First-principles data

With r²SCAN+rVV10, we obtain for α-In₂Se₃-like monolayer Ga₂S₃ (at -2% biaxial strain, in a form with sixfold metals and the middle anion centred (AbCaB), on the polar form's lattice) (remark: not checked against measurements) an energy relative to the polar form of 344.14 meV per 5-atom cell. Calculations on α-In₂Se₃-like monolayer Ga₂Se₃ (at -1% biaxial strain, in a form with sixfold metals and the middle anion moved towards a lower metal, on the polar form's lattice) with r²SCAN (remark: not checked against measurements) yield an energy relative to the polar form of 0.87 meV per 5-atom cell.